Computed values

Compound, Space group, System, Method, Remark, Result
Bi3Sb2Te, P-3m1, -, DFT-LDA, -, cell volume per atom 31 Å³ per atom
GaIn4P2As3, Imm2, "ε_biax = +3% in the (001) plane, all other strains zero", DFT (PBEsol), without LO-TO splitting, highest Γ-point phonon frequency 297 1/cm
Cu3S2, R32, -, r²SCAN-L, -, E_form -0.2 eV per atom
MnRuNiAl, F-43m, uniaxial [001] strain of +0.75%, HSE06 hybrid DFT, -, N(E) within ~0.2 eV of E_F 0.351 states/eV per atom; degree of spin polarisation around E_F 26.18 %; max. atomic spin moment m_s 3.990 μB; energy relative to the unstrained structure 0.431 meV atom⁻¹; tension-positive uniaxial stress 1.411 GPa